Computed values

MgAl$_5$S$_8$ [F$\bar{4}$3m] by r2SCAN -> 400–700 nm absorption cross section per volume of a sphere in water in the small-particle limit 2.4 μm²/μm³, 700–1350 nm absorption cross section per volume of a sphere in water in the small-particle limit 23 μm²/μm³